{"compound": "La4YSi2O12", "space_group": "Cm", "method": "HSE06", "remark": "doubtful: the cell and its end members may not have kept one structure", "enthalpy of mixing ΔH_mix from the C2/m end members Y5Si2O12 and La5Si2O12 [meV per atom]": 2.777}